{"formula": "gaseous C2H5Cl", "case": "name: chloroethane", "xc": "binary-encounter-Bethe (BEB) theory on Hartree-Fock orbitals with an ωB97M-V threshold", "remark": "not checked against measurements", "total EI cross section (100 eV) [Å²]": 8.54, "total EI cross section (200 eV) [Å²]": 6.68, "total EI cross section (500 eV) [Å²]": 3.87, "total EI cross section (1000 eV) [Å²]": 2.33}
{"formula": "gaseous Al(O2CH)3", "case": "name: tris(formato)aluminium", "xc": "binary-encounter-Bethe (BEB) theory on Hartree-Fock orbitals with an ωB97M-V threshold", "remark": "not checked against measurements", "total EI cross section (100 eV) [Å²]": 14.6, "total EI cross section (200 eV) [Å²]": 12.8, "total EI cross section (500 eV) [Å²]": 8.06, "total EI cross section (1000 eV) [Å²]": 5.03}
{"formula": "gaseous ScFCl2", "case": "name: dichlorofluoroscandium", "xc": "binary-encounter-Bethe (BEB) theory on Hartree-Fock orbitals with an ωB97M-V threshold", "remark": "not checked against measurements; Hartree-Fock's electronic state may differ from DFT's", "total EI cross section (100 eV) [Å²]": 9.73, "total EI cross section (200 eV) [Å²]": 7.89, "total EI cross section (500 eV) [Å²]": 4.73, "total EI cross section (1000 eV) [Å²]": 2.90}
{"formula": "gaseous TaCl5(PH3)", "case": "name: pentachloro(phosphine)tantalum", "xc": "binary-encounter-Bethe (BEB) theory on Hartree-Fock orbitals with an ωB97M-V threshold", "remark": "not checked against measurements; Hartree-Fock's electronic state may differ from DFT's", "total EI cross section (100 eV) [Å²]": 22.0, "total EI cross section (200 eV) [Å²]": 17.1, "total EI cross section (500 eV) [Å²]": 9.85, "total EI cross section (1000 eV) [Å²]": 5.92}
{"formula": "gaseous BCl2(O2CH)", "case": "name: dichloro(formato)borane", "xc": "binary-encounter-Bethe (BEB) theory on Hartree-Fock orbitals with an ωB97M-V threshold", "remark": "not checked against measurements", "total EI cross section (100 eV) [Å²]": 11.2, "total EI cross section (200 eV) [Å²]": 9.25, "total EI cross section (500 eV) [Å²]": 5.58, "total EI cross section (1000 eV) [Å²]": 3.42}
{"formula": "gaseous ZnCl2(AsH3)", "case": "name: (arsine)dichlorozinc", "xc": "binary-encounter-Bethe (BEB) theory on Hartree-Fock orbitals with an ωB97M-V threshold", "remark": "not checked against measurements", "total EI cross section (100 eV) [Å²]": 13.1, "total EI cross section (200 eV) [Å²]": 10.4, "total EI cross section (500 eV) [Å²]": 6.19, "total EI cross section (1000 eV) [Å²]": 3.82}
{"formula": "gaseous IrMeF3", "case": "name: trifluoro(methyl)iridium", "xc": "binary-encounter-Bethe (BEB) theory on Hartree-Fock orbitals with an ωB97M-V threshold", "remark": "not checked against measurements; Hartree-Fock's electronic state may differ from DFT's; a ground state's spin is unsure", "total EI cross section (100 eV) [Å²]": 9.44, "total EI cross section (200 eV) [Å²]": 8.48, "total EI cross section (500 eV) [Å²]": 5.51, "total EI cross section (1000 eV) [Å²]": 3.48}
{"formula": "gaseous HCHO", "case": "name: formaldehyde", "xc": "binary-encounter-Bethe (BEB) theory on Hartree-Fock orbitals with an ωB97M-V threshold", "remark": "not checked against measurements", "total EI cross section (100 eV) [Å²]": 3.81, "total EI cross section (200 eV) [Å²]": 3.22, "total EI cross section (500 eV) [Å²]": 1.98, "total EI cross section (1000 eV) [Å²]": 1.22}
{"formula": "gaseous ScCl3(AsH3)", "case": "name: (arsine)trichloroscandium", "xc": "binary-encounter-Bethe (BEB) theory on Hartree-Fock orbitals with an ωB97M-V threshold", "remark": "not checked against measurements; Hartree-Fock's electronic state may differ from DFT's", "total EI cross section (100 eV) [Å²]": 16.4, "total EI cross section (200 eV) [Å²]": 12.6, "total EI cross section (500 eV) [Å²]": 7.20, "total EI cross section (1000 eV) [Å²]": 4.32}
{"formula": "gaseous SiHMe(OEt)2", "case": "name: diethoxy(methyl)silane (DEMS)", "xc": "binary-encounter-Bethe (BEB) theory on Hartree-Fock orbitals with an ωB97M-V threshold", "remark": "not checked against measurements", "total EI cross section (100 eV) [Å²]": 18.9, "total EI cross section (200 eV) [Å²]": 15.3, "total EI cross section (500 eV) [Å²]": 9.09, "total EI cross section (1000 eV) [Å²]": 5.54}
{"formula": "gaseous ZnCl2(CO)", "case": "name: carbonyldichlorozinc", "xc": "binary-encounter-Bethe (BEB) theory on Hartree-Fock orbitals with an ωB97M-V threshold", "remark": "not checked against measurements", "total EI cross section (100 eV) [Å²]": 11.1, "total EI cross section (200 eV) [Å²]": 9.13, "total EI cross section (500 eV) [Å²]": 5.68, "total EI cross section (1000 eV) [Å²]": 3.56}
{"formula": "gaseous CoF(OH)", "case": "name: fluoro(hydroxo)cobalt", "xc": "binary-encounter-Bethe (BEB) theory on Hartree-Fock orbitals with an ωB97M-V threshold", "remark": "not checked against measurements; its ionization threshold is unsure; Hartree-Fock's electronic state may differ from DFT's", "total EI cross section (100 eV) [Å²]": 5.78, "total EI cross section (200 eV) [Å²]": 5.37, "total EI cross section (500 eV) [Å²]": 3.66, "total EI cross section (1000 eV) [Å²]": 2.37}
{"formula": "gaseous YCl3(C2H4)", "case": "name: trichloro(ethylene)yttrium", "xc": "binary-encounter-Bethe (BEB) theory on Hartree-Fock orbitals with an ωB97M-V threshold", "remark": "not checked against measurements; Hartree-Fock's electronic state may differ from DFT's", "total EI cross section (100 eV) [Å²]": 17.1, "total EI cross section (200 eV) [Å²]": 13.4, "total EI cross section (500 eV) [Å²]": 7.74, "total EI cross section (1000 eV) [Å²]": 4.66}
{"formula": "gaseous TiCl3(OiPr)", "case": "name: trichloro(isopropoxo)titanium", "xc": "binary-encounter-Bethe (BEB) theory on Hartree-Fock orbitals with an ωB97M-V threshold", "remark": "not checked against measurements; Hartree-Fock's electronic state may differ from DFT's", "total EI cross section (100 eV) [Å²]": 20.0, "total EI cross section (200 eV) [Å²]": 16.1, "total EI cross section (500 eV) [Å²]": 9.51, "total EI cross section (1000 eV) [Å²]": 5.78}
{"formula": "gaseous HfCl3(OSiMe3)", "case": "name: trichloro(trimethylsiloxo)hafnium", "xc": "binary-encounter-Bethe (BEB) theory on Hartree-Fock orbitals with an ωB97M-V threshold", "remark": "not checked against measurements; Hartree-Fock's electronic state may differ from DFT's", "total EI cross section (100 eV) [Å²]": 24.2, "total EI cross section (200 eV) [Å²]": 19.1, "total EI cross section (500 eV) [Å²]": 11.2, "total EI cross section (1000 eV) [Å²]": 6.77}
{"formula": "gaseous ZrHCl3", "case": "name: trichlorohydridozirconium", "xc": "binary-encounter-Bethe (BEB) theory on Hartree-Fock orbitals with an ωB97M-V threshold", "remark": "not checked against measurements; Hartree-Fock's electronic state may differ from DFT's", "total EI cross section (100 eV) [Å²]": 12.5, "total EI cross section (200 eV) [Å²]": 9.80, "total EI cross section (500 eV) [Å²]": 5.67, "total EI cross section (1000 eV) [Å²]": 3.42}
{"formula": "gaseous IrO2F2", "case": "name: difluorodioxoiridium", "xc": "binary-encounter-Bethe (BEB) theory on Hartree-Fock orbitals with an ωB97M-V threshold", "remark": "not checked against measurements; its ionization threshold is unsure; Hartree-Fock's electronic state may differ from DFT's", "total EI cross section (100 eV) [Å²]": 8.09, "total EI cross section (200 eV) [Å²]": 7.44, "total EI cross section (500 eV) [Å²]": 4.92, "total EI cross section (1000 eV) [Å²]": 3.13}
{"formula": "gaseous VO(OH)3", "case": "name: trihydroxooxovanadium", "xc": "binary-encounter-Bethe (BEB) theory on Hartree-Fock orbitals with an ωB97M-V threshold", "remark": "not checked against measurements; Hartree-Fock's electronic state may differ from DFT's", "total EI cross section (100 eV) [Å²]": 9.18, "total EI cross section (200 eV) [Å²]": 8.13, "total EI cross section (500 eV) [Å²]": 5.22, "total EI cross section (1000 eV) [Å²]": 3.28}
{"formula": "gaseous BMe2(OEt)", "case": "name: ethoxydimethylborane", "xc": "binary-encounter-Bethe (BEB) theory on Hartree-Fock orbitals with an ωB97M-V threshold", "remark": "not checked against measurements", "total EI cross section (100 eV) [Å²]": 14.0, "total EI cross section (200 eV) [Å²]": 11.3, "total EI cross section (500 eV) [Å²]": 6.66, "total EI cross section (1000 eV) [Å²]": 4.05}
{"formula": "gaseous SiF(OEt)", "case": "name: ethoxofluorosilicon", "xc": "binary-encounter-Bethe (BEB) theory on Hartree-Fock orbitals with an ωB97M-V threshold", "remark": "not checked against measurements", "total EI cross section (100 eV) [Å²]": 9.98, "total EI cross section (200 eV) [Å²]": 8.26, "total EI cross section (500 eV) [Å²]": 5.01, "total EI cross section (1000 eV) [Å²]": 3.08}
{"formula": "gaseous TaF4(NHMe)", "case": "name: tetrafluoro(methylamido)tantalum", "xc": "binary-encounter-Bethe (BEB) theory on Hartree-Fock orbitals with an ωB97M-V threshold", "remark": "not checked against measurements; Hartree-Fock's electronic state may differ from DFT's", "total EI cross section (100 eV) [Å²]": 11.4, "total EI cross section (200 eV) [Å²]": 10.2, "total EI cross section (500 eV) [Å²]": 6.64, "total EI cross section (1000 eV) [Å²]": 4.20}
{"formula": "gaseous CoFCl", "case": "name: chlorofluorocobalt", "xc": "binary-encounter-Bethe (BEB) theory on Hartree-Fock orbitals with an ωB97M-V threshold", "remark": "not checked against measurements; Hartree-Fock's electronic state may differ from DFT's", "total EI cross section (100 eV) [Å²]": 7.07, "total EI cross section (200 eV) [Å²]": 6.08, "total EI cross section (500 eV) [Å²]": 3.91, "total EI cross section (1000 eV) [Å²]": 2.48}
{"formula": "gaseous SeO(OH)2", "case": "name: dihydroxooxoselenium", "xc": "binary-encounter-Bethe (BEB) theory on Hartree-Fock orbitals with an ωB97M-V threshold", "remark": "not checked against measurements", "total EI cross section (100 eV) [Å²]": 7.70, "total EI cross section (200 eV) [Å²]": 6.59, "total EI cross section (500 eV) [Å²]": 4.10, "total EI cross section (1000 eV) [Å²]": 2.55}
{"formula": "gaseous ZnMe(CF3)", "case": "name: methyl(trifluoromethyl)zinc", "xc": "binary-encounter-Bethe (BEB) theory on Hartree-Fock orbitals with an ωB97M-V threshold", "remark": "not checked against measurements", "total EI cross section (100 eV) [Å²]": 9.61, "total EI cross section (200 eV) [Å²]": 8.69, "total EI cross section (500 eV) [Å²]": 5.81, "total EI cross section (1000 eV) [Å²]": 3.76}